Computed values

[r²SCAN] monoclinic HfTa4CN3 [No. 8]: E_f = -1.06 eV/atom
[r²SCAN+SOC] monoclinic Pd4Cu3Sn2(001) [No. 12], t_film = 15.9 Å: workfunction = 4.41 eV
[r²SCAN] GdNi3PdIn [R3m]: calculated E_g = 0.00 eV
[r²SCAN] tetragonal ScAg2Zn [No. 99], neutral antisite Sc on the Zn sublattice, supercell of 32 atoms: density of electronic states g(E) within roughly 0.4 eV on either side of the Fermi level = 0.593 states/eV per atom
[HSE06] orthorhombic rhodium(III) oxide(100) [No. 60], t_film = 14.5 Å: calculated E_g (direct) = 2.200 eV; vs lab value: bulk Rh2O3 (III, Pbca): band gap 1.2 eV
[HSE06] orthorhombic Ti2WMoTe8 [No. 25], neutral Li interstitial defect, 24-atom cell, μ_i = μ_i(pure element) (remark: doubtful: it includes the strain energy of another functional's geometry): defect formation enthalpy ΔH_f = -1.43 eV
[HSE03] monoclinic barium bismuth oxyborate(001) [No. 12], t_film = 12.8 Å: VBM depth below vacuum = 5.81 eV
[HISS] Fe4Pd4Ni5, (100)-oriented film, thickness: approx. 9 Å, indexing: ordered cell, substitution: Mn for outermost Fe: total magnetic moment per atom = 1.50 Bohr magnetons per atom